First-principles data

When Ga incorporated on the C sublattice in 4H-silicon carbide (4H phase, 1×10²⁰ defects/cm³ on C h sites, +2 charge state, spin moment 3 μB each, excluding scattering by free carriers) is calculated with r²SCAN + T-matrix and Boltzmann transport (remark: this method missed its lab check on dopants that give free carriers; the defect's scattering is probably a little low; leaves out scattering by the defect's spin or reorientation), the in-plane (⊥ c) lattice thermal conductivity at 300 K is 173 W/mK and the κL ∥ c at 300 K is 153 W/mK.

We ran r²SCAN + T-matrix and Boltzmann transport on N incorporated on the O sublattice in alpha-alumina (1E20 defects/cm3 of charge +5, N shifted off its lattice site (interstitial-like, adjacent vacancy), no phonon scattering by carriers, direction-averaged) (remark: this method missed its lab check on dopants that give free carriers) and found that its κ_lat at 300 K with the defects modeled as pure mass disorder is 39.5 W/mK.

We ran HSE06 (partly with r²SCAN force constants) + T-matrix and Boltzmann transport on P incorporated on the Ga sublattice in zinc blende gallium arsenide (#216) (with 1 × 10²⁰ cm⁻³ of charge-neutral defects) (remark: the same calculation in r2SCAN missed its lab check; from a small supercell, whose images affect the defect strongly; the force constants are rough) and found that its κ_lat at 300 K with the defects modeled as pure mass disorder is 41.1 W/mK and its lattice thermal conductivity at 300 K with defect scattering from force-constant changes only is 16.9 W/mK.

When La incorporated on the In sublattice in ZnInGaO4 (indium gallium zinc oxide) (#160) (ordered supercell, charge state 0, isotropic average) is calculated with HSE06 (partly with r²SCAN force constants) + T-matrix and Boltzmann transport (remark: the same calculation in r2SCAN missed its lab check; the real, disordered material conducts heat much less well), the lattice heat conductivity for 1 × 10¹⁷ defects per cubic centimetre at 300 K is 25.4 W/mK, the phononic thermal conductivity at 300 K with 1 × 10¹⁸ defects per cubic centimeter is 25.3 W/mK, the κph (T = 300 K, n_def = 1 × 10¹⁹ cm⁻³) is 24.9 W/mK, the κph (T = 300 K, N_def = 1 × 10²⁰ cm⁻³) is 22.4 W/mK and the κph (T = 300 K, n_def = 1 × 10²¹ cm⁻³) is 15.5 W/mK.

We ran r²SCAN + T-matrix and Boltzmann transport on Ge incorporated on the Be sublattice in wurtzite beryllium oxide (#186) (direction-averaged, q = +2, n_def = 1e20 cm⁻³, carrier-phonon scattering not included) (remark: this method missed its lab check on dopants that give free carriers; the defect's scattering is probably a little low) and found that its phonon thermal conductivity at 300 K with mean free paths limited to 20 nm by boundary scattering is 41.3 W/mK, its phonon thermal conductivity at 300 K with mean free paths limited to 100 nm by boundary scattering is 82.5 W/mK and its phonon thermal conductivity at 300 K with mean free paths limited to 1000 nm by boundary scattering is 121 W/mK.

When interstitial Al in C (Fd-3m) (charge -1, no free-carrier scattering) is calculated with HSE06 (partly with r²SCAN force constants) + T-matrix and Boltzmann transport (remark: the same calculation in r2SCAN missed its lab check on dopants that give free carriers; from a small supercell, whose images affect the defect strongly), the lattice heat conductivity for 1 × 10¹⁷ defects per cubic centimetre at 300 K is 2590 W/mK, the phononic thermal conductivity at 300 K with 1 × 10¹⁸ defects per cubic centimeter is 2350 W/mK, the κph (T = 300 K, n_def = 1 × 10¹⁹ cm⁻³) is 1450 W/mK and the κph (T = 300 K, N_def = 1 × 10²⁰ cm⁻³) is 569 W/mK.

We ran HSE06 (partly with r²SCAN force constants) + T-matrix and Boltzmann transport on Ca on Ge's site in diamond-cubic Ge (Fd-3m) (charge -2, Ca relaxed off the site, like an interstitial beside a vacancy, no free-carrier scattering) (remark: the same calculation in r2SCAN missed its lab check on dopants that give free carriers; rough, as it's largely extrapolated to long waves; from a small supercell, whose images affect the defect strongly) and found that its κph (T = 300 K, n_def = 1 × 10²¹ cm⁻³) is 8.64 W/mK.

When La incorporated on the B sublattice in cubic boron arsenide (neutral charge state, relaxed off-site La configuration) is calculated with r²SCAN + T-matrix and Boltzmann transport (remark: this method missed its lab check; rough, as it's largely extrapolated to long waves; rough, as an atom is too loosely held to be harmonic; its structure depends on the supercell's size), the κph (T = 300 K, n_def = 1 × 10²¹ cm⁻³) is 18.3 W/mK.

When interstitial Au in diamond cubic Si (Fd-3m) (charge +1, no free-carrier scattering, 1e20 defects/cm³) is calculated with r²SCAN + T-matrix and Boltzmann transport (remark: this method missed its lab check on dopants that give free carriers; rough, as an atom is too loosely held to be harmonic), the lattice thermal conductivity at 300 K with defect scattering from force-constant changes only (defect mass neglected) is 95.9 W/mK.

We ran HSE06 (partly with r²SCAN force constants) + T-matrix and Boltzmann transport on Ru incorporated on the Al sublattice in B3 aluminum arsenide (1E20 defects/cc, defect charge +1, free-carrier scattering off) (remark: the same calculation in r2SCAN missed its lab check on dopants that give free carriers) and found that its κ_lat at 300 K with the defects modeled as pure mass disorder is 46.9 W/mK.

We ran PBEsol (partly with r²SCAN force constants) + T-matrix and Boltzmann transport on V on Hf's site in monoclinic HfO2 (P21/c) (charge +1, no free-carrier scattering, 1e20 defects/cm³, averaged over directions) (remark: the same calculation in r2SCAN missed its lab check on dopants that give free carriers; the defect's scattering is probably a little low; the host's anharmonic force constants fit less well than usual) and found that its phonon thermal conductivity at 300 K with mean free paths limited to 20 nm by boundary scattering is 4.76 W/mK, its phonon thermal conductivity at 300 K with mean free paths limited to 100 nm by boundary scattering is 7.24 W/mK and its phonon thermal conductivity at 300 K with mean free paths limited to 1000 nm by boundary scattering is 10.0 W/mK.

When Nb incorporated on the Mg sublattice in periclase (magnesium oxide) (defect conc. 1E20/cm³, zero charge, 3 unpaired e⁻) is calculated with r²SCAN + T-matrix and Boltzmann transport (remark: this method missed its lab check; leaves out scattering by the defect's spin or reorientation), the κ_lat at 300 K with the defects modeled as pure mass disorder is 44.4 W/mK and the lattice thermal conductivity at 300 K with defect scattering from force-constant changes only is 46.2 W/mK.

We ran HSE06 (partly with r²SCAN force constants) + T-matrix and Boltzmann transport on Al incorporated on the Ga sublattice in zinc blende gallium antimonide (neutral charge state) (remark: the same calculation in r2SCAN missed its lab check) and found that its lattice heat conductivity for 1 × 10¹⁷ defects per cubic centimetre at 300 K is 40.8 W/mK, its phononic thermal conductivity at 300 K with 1 × 10¹⁸ defects per cubic centimeter is 40.8 W/mK, its κph (T = 300 K, n_def = 1 × 10¹⁹ cm⁻³) is 40.3 W/mK, its κph (T = 300 K, N_def = 1 × 10²⁰ cm⁻³) is 36.6 W/mK and its κph (T = 300 K, n_def = 1 × 10²¹ cm⁻³) is 22.5 W/mK.

When Ti incorporated on the Ga sublattice in β-gallium oxide (#12) (Ga(oct) site, q = +1, N_def = 1×10²⁶ m⁻³, no scattering by free electrons or holes, cell edges a > c > b) is calculated with r²SCAN + T-matrix and Boltzmann transport (remark: this method missed its lab check on dopants that give free carriers; the defect's scattering is probably a little low; the change in the bonds probably reaches beyond the atoms calculated), the lattice thermal conductivity along the a axis at 300 K is 13.8 W/mK, the κL along b at 300 K is 22.1 W/mK and the lattice thermal conductivity κL along c* at 300 K is 17.8 W/mK.

We ran HSE06 (partly with r²SCAN force constants) + T-matrix and Boltzmann transport on the As interstitial in wurtzite aluminum nitride (1E20 defects/cc, defect charge -1, free-carrier scattering off) (remark: the same calculation in r2SCAN missed its lab check on dopants that give free carriers; the defect's scattering is probably a little low; rough, as a distortion around the defect is nearly unstable) and found that its in-plane (⊥ c) lattice thermal conductivity at 300 K is 67.4 W/mK and its κL ∥ c at 300 K is 80.8 W/mK.